{"formula": "CaPtCu", "sg": "Imma, #74", "xc": "r2SCAN+rVV10", "modulus of rigidity [GPa]": 51, "elastic modulus [GPa]": 133}
{"formula": "Ho2GaSi", "sg": "P21/m", "xc": "DFT (PBEsol)", "modulus of rigidity [GPa]": 60, "elastic modulus [GPa]": 146}
{"formula": "Ba₂MnTiO₅", "sg": "Ima2, #46", "xc": "r2SCAN+U", "modulus of rigidity [GPa]": 54, "elastic modulus [GPa]": 135}
{"formula": "Ta₃V₇Si₆", "sg": "P6̄2m, #189", "xc": "DFT (PBEsol)", "modulus of rigidity [GPa]": 93, "elastic modulus [GPa]": 243}